Simulation summary

The (0 1 0) face of CaMg5Ga2 (Immm) (film thickness 12.6 Å) was studied in r²SCAN (remark: doubtful), where its density of states within about 0.2 eV of the Fermi level equals 0.388 states/eV per atom.
The (100) surface of SrIrBN (P4/nmm) (5.6 Å film) was studied in rMS-RPBEl, where its density of states within about 0.2 eV of the Fermi level equals 0.377 states/eV per atom.